Compound, Case, Functional, Remark, Result
amorphous phase of In-Ga-Zn-O with 3:1:1 cation stoichiometry, "Ga atom (bonded to 4 O at 1.85 to 1.86 Å), pristine structure from quench run 7", r2SCAN with semicore states, such values missed their lab check; a learned potential made the glass, ⁷¹Ga quadrupole coupling C_Q (eQV_zz/h) -14.9 MHz
CH3C(C)NH2 on Pt(111), -, RPBE//rev-vdW-DF2, the same calculation in rev-vdW-DF2 missed its lab check, "ΔE_form with CH4, NH3 and H2 gases as the energy reference 3.28 eV"
"Mo5Si3 film grown by thermal ALD from successive MoO2Br2, SiHCl3 and H2 exposures, in that order, on Si-terminated Mo5Si3(110)", "doses: 10 Pa for 2 s then 100 Pa for 10 s then 100 Pa for 10 s, with 5 s purges", a mean-field microkinetic model on optB88-vdW//rev-vdW-DF2 (worse than guessing on published processes), "this model missed its lab check; some by-products' volatility is assumed; saturation is unsure, as dense layers rebuild the surface; no growth of Mo5Si3, with solid SiO2 favoured; that may be false, as this functional puts deposition too far uphill", net areal density of Mo atoms added per cycle at 100 °C 0.00 atoms/nm²; net areal density of Si atoms added per cycle at 100 °C 0.00 atoms/nm²; net areal density of Mo atoms added per cycle at 200 °C 0.00 atoms/nm²; net areal density of Si atoms added per cycle at 200 °C 0.00 atoms/nm²; net areal density of Mo atoms added per cycle at 300 °C 0.00 atoms/nm²; net areal density of Si atoms added per cycle at 300 °C 0.00 atoms/nm²
bare β-Si3N4 (0001) surface, "Ta atom (in C10H29N5Ta; bonded to 5 N, and to N of the surface) of reacted Ta(NMe2)5 (split into C8H23N4Ta (on N and Si), H (on N) and C2H6N (on Si)), coverage = 0.67/nm2", r2SCAN on r2SCAN+rVV10 geometries, "the surface is metastable, as it has a lower form; other products may be lower", "ground-state QTAIM charge of Ta 2.52 e; net Bader charge of the core-ionized tantalum atom, core-hole charge included 2.18 e; gain in QTAIM electron population of the adsorbate due to the core hole (exaggerates the charge transfer) 0.35"
wurtzite AlN, "substitutional hafnium impurity at the aluminum site adjacent to a substitutional sulfur impurity at the nitrogen site, charge +1, spin 1/2, about Cs symmetry, nucleus: Al with 4 N at 1.86 to 1.90 Å, 3.23 Å from the atom with the most spin, mean of 2 alike", HSE06 hybrid DFT, -, aluminum-27 nuclear quadrupole coupling eQV_zz/h -2.91 MHz; electric field gradient asymmetry parameter 0.81; N↑ − N↓ in the atom's Voronoi cell 0.006 electrons; p-orbital spin population in the atom's PAW sphere 0.001 electrons; d contribution to the site's PAW-sphere spin magnetisation 0.001 electrons
α-cristobalite SiO2(101) surface with 4.9 single silanol groups per nm², "O atom (in a molecule with no bond to the surface; bonded to C and Pd; one of 4 alike) of intact adsorbed Pd(acac)2, coverage = 0.61/nm2", r2SCAN ΔSCF on r2SCAN+rVV10 geometries, not checked against measurements, core-level O 1s binding-energy shift (relative to O bonded to C and Pd in gaseous Pd(acac)2) 0.76 eV; initial-state part of the O 1s shift (relative to O bonded to C and Pd in gaseous Pd(acac)2) 1.29 eV; final-state (screening) part of the O 1s shift (relative to O bonded to C and Pd in gaseous Pd(acac)2) -0.53 eV
"single In adatom on Si(100)-(2×1), with one OH and one H on each dimer, and every OH on the same side of the row", -, transition-state theory on PBEsol with r2SCAN+rVV10's prefactor, the same calculation in r2SCAN+rVV10 missed its lab check on barriers, adatom hop rate per path along the easy diffusion direction at 25 °C 170000 s⁻¹; adatom hop rate per path along the easy diffusion direction at 100 °C 4.1e+06 s⁻¹; adatom hop rate per path along the easy diffusion direction at 250 °C 1.6e+08 s⁻¹; adatom hop rate per path along the easy diffusion direction at 400 °C 1.2e+09 s⁻¹
"Zn-Zr co-doped h-BN-like GaN (16.7% Zn, 16.7% Zr of cation sites), constrained to be planar", "epitaxially strained to the (0001) plane of the wurtzite phase at -2% biaxial strain, single Ga32Zn8Zr8N48 SQS", HSE06 on r2SCAN+rVV10 geometries, this method missed its lab check, theoretical VBM–CBM gap (counting any defect levels) 2.6 eV
amorphous phase of In-Ga-Zn-O with 1:3:2 cation stoichiometry, "O atom (of a hydroxyl; neighbours Zn at 2.07 Å (which has 4 O), In at 2.12 Å (5 O); H at 0.974 Å; 0.97 Å from the defect) at interstitial H (charge +1; as a hydroxyl; nearest metals Zn at 2.4 Å, Zn at 2.5 Å, In at 2.6 Å, Ga at 2.6 Å and In at 2.7 Å), 1 eV line broadening, absolute energy scale set by the measured peak of ZnO", r2SCAN with a full core hole, such values missed their lab check; a learned potential made the glass, rising-edge energy at 0.25 Mb in the O K-edge absorption spectrum 533.40 eV; center of gravity of the O K-edge absorption from 528 to 548 eV 538.88 eV; 1st peak energy in O K-XANES (of 2 peaks) 536.6 eV; position of the 2nd of 2 oxygen K-edge absorption peaks 538.8 eV
amorphous InGaZnO4 with a low mass density of 5.24 g cm⁻³, "O atom (bonded to 2 Ga and 1 Zn; to 2 Ga and 2 Zn without the defect; 2.87 Å from the defect) at interstitial H (charge +1; as a hydroxyl; nearest metals Zn at 2.5 Å, In at 2.7 Å, Zn at 3.0 Å, Zn at 3.1 Å and Ga at 3.4 Å)", r2SCAN meta-GGA, such values missed their lab check; a learned potential made the glass; includes a lasting rearrangement of the glass, ¹⁷O C_Q 5.00 MHz; quadrupolar asymmetry parameter ηQ 0.33
gas-phase protolysis Rh(EtCp)(cod) + N2H4 → Rh(NH2NH)(cod) + EtCpH, "EtCpH: 1-ethylcyclopentadiene, cod: 1,5-cyclooctadiene", ωB97X-D3(BJ), -, activation entropy ΔS‡ at 298 K and 1 bar for the singlet pathway from isolated reactants -173.5 J/(mol K); zero-point energy of the singlet transition state relative to the separated reactants -7.7 kJ/mol
"Ir(111)-(2×2)-O (fcc hollow, 1/4 ML)", "band of the antisymmetric Ru-C stretch of CH bonded to two C and Ru (mixed with the skeletal bend at C bonded to three C and Ru; skeletal bend at CH bonded to two C and Ru; the lower in wavenumber of 2 such; one mode per cell) at the reacting site after the step Ru(EtCp)2 → C14H17Ru* + H* (Ru(EtCp)2 dissociates at a C-H bond of an ethyl's CH3), in-plane cell area of 1.0 nm²", rev-vdW-DF2, such values missed their lab check in r2SCAN+rVV10; the product may have lower forms, ν̃_harm 394 cm^-1